{"formula": "Cu2Ga2SeTe3", "sg": "C2", "case": "-2.4% biaxial strain in the (001) plane", "xc": "DD-r2SCANH", "computed smallest direct gap [eV]": 1.258}
{"formula": "AlAgSe2", "sg": "P3m1", "case": "-1% biaxial strain in the (0001) plane", "xc": "HSE06", "computed smallest direct gap [eV]": 1.958, "measured": "unstrained AlAgSe2 (chalcopyrite, I-42d): band gap = 2.55 eV"}
{"formula": "AlFe4VSi2", "sg": "R-3m", "case": "-2.25% biaxial strain in the (10-10) plane", "xc": "HISS", "computed smallest direct gap [eV]": 2.217, "ΔE vs. the undeformed cell [meV atom⁻¹]": 22.39, "avg. in-plane stress (+ = tension) [GPa]": -16.11}
{"formula": "Zn3Cd3Se5Te", "sg": "P3m1", "xc": "PBEsol", "computed smallest direct gap [eV]": 0.389}